DFT results

aqueous cleavage of the Ge-O bond of GeH2(GeH3)-OH (a cluster model of germanium) by acid hydrolysis with H3O⁺, with 3 extra explicit water molecules and 1 M etchant, via an associative route | r²SCAN-D4/SMD//B3LYP-D4 (remark: this method missed its lab check; rough, as its top isn't a saddle) | Δ‡G at 25 °C (greatest increase from the reactants or any preceding local minimum) 30.8 kJ/mol | common logarithm of the transition-state theory (TST) rate per bond per second in 1 molar etchant at 25 °C 7.4
H3PO4-assisted hydrolysis of the Si–N bond in the silicon nitride cluster model Si(NH2)F2-N(SiH3)2 in aqueous solution, with 3 extra explicit water molecules and 1 M etchant, via an associative route | ωB97M-V/C-PCM//B3LYP-D4 (remark: this method missed its lab check; probably overstates the barrier, as another protonated group would leave first; another of the molecules may react from a side branch more easily; ωB97M-V's Si-N barriers are far below those from measured etch rates) | Δ‡G at 25 °C (greatest increase from the reactants or any preceding local minimum) 54.7 kJ/mol | common logarithm of the transition-state theory (TST) rate per bond per second in 1 molar etchant at 25 °C 3.2
aqueous cleavage of the Si-O bond of SiF-O at a corner of the cube Si8O12, whose other corners bear H (a cluster model of SiO2) by F⁻, with 3 extra explicit water molecules and 1 M etchant, via an associative route | r²SCAN-D4/SMD//B3LYP-D4 (remark: this method missed its lab check) | Δ‡G at 25 °C (greatest increase from the reactants or any preceding local minimum) 58.3 kJ/mol | common logarithm of the transition-state theory (TST) rate per bond per second in 1 molar etchant at 25 °C 2.6
wet H3PO4 etch of the Si-O bond in Si(OH)3-OSi(CH3)3, a cluster representing a silylated oxide or low-k film, 3 additional explicit waters, etchant concentration 1 mol/L, associative mechanism, alternative to the lowest-energy path located | PBE0-D3(BJ)/SMD//B3LYP-D4 (remark: this method missed its lab check) | Δ‡G at 25 °C (greatest increase from the reactants or any preceding local minimum) 73.3 kJ/mol